- molybdenum disilicide in I4/mmm, chemical (antisite) disorder, chemical long-range order 0.90 (1 ordered, 0 random), spin-polarized from a ferromagnetic start: DFT-PBEsol (remark: relaxed without spin) mean absolute local magnetic moment 0.00 μ_B, maximum magnitude of the on-site magnetic moment 0.00 μ_B